Computed values

With r2SCAN+rVV10, we obtain for H2 adsorbed on a full inhibitor layer of HCOOH (bound by HCOOH → CHO2* + ½ H2; 6.7 per nm²) on bare (111) face of copper (1.48 nm² periodic slab model) a shortest adsorbate–surface H–O distance (H of the adsorbate, O of the surface) of 2.53 Å and a net Bader charge on the adsorbed molecule of 0.00 e. Calculations on aniline adsorbed on amorphous MoO3 surface bearing 4.1 OH groups per square nanometer, a model of the native oxide on Mo metal (1.46 nm² periodic slab model) with r2SCAN+rVV10 (remark: an electron probably moves on adsorption; one patch of a glass that a learned potential made; the adsorbed molecule is an ion) yield a shortest adsorbate–surface H–O distance (H of the adsorbate, O of the surface) of 1.95 Å and a net Bader charge on the adsorbed molecule of 0.94 e.